Crystal	Case	Method	Remark	Transition level above valence band of 4H-SiC (+1/0) [eV]
nitrogen in place of oxygen close to where SiO<sub>2</sub> meets the polar surfaces of the 4H polytype of SiC	0.9 Å into a-SiO<sub>2</sub> from interface 1, SiO<sub>2</sub>/4H-SiC(0001) (Si face), 2 Si neighbors	r²SCAN	one site in one model; one charge is only metastable; its rebonding leaves an atom further out short of a bond; the same calculation in HSE06 missed its lab check	-0.56